Calculated properties

## Re(0001) with 3.8×10¹⁴ Br/cm² on its terrace, etch step *ReBr3 + *Br → ReBr4(g) (the Re is an adatom, and takes Br from the terrace), 1.05 nm^2 surface supercell
r²SCAN+rVV10 results
remark: not checked against measurements; other bonds change too
reaction energy (to the adsorbed products, before desorption): 0.10 eV